SbGaSe<sub>2</sub>Te [No. 12] by r2SCAN+D3(BJ) => shortest distance from Se to its first shell of neighbours 2.561 Å, longest distance from Se to its first shell of neighbours 2.784 Å